Computed values

r2SCAN on HSE06 geometries run on 4H-SiC, N_i–Cl_C complex, 4H polytype, charge -1, spin 1/2, on the hexagonal site of C, about Cs symmetry, nucleus: C with 4 Si at 1.85 to 1.89 Å, 4.27 Å from the atom with the most spin, mean of 2 alike (remark: in a test radical the isotropic part was over 25% off the all-electron value) finished: ¹³C isotropic hyperfine parameter a_iso = 14.4 MHz, anisotropic ¹³C HFC A_aniso (A∥ = A_iso + 2A_aniso) = 0.82 MHz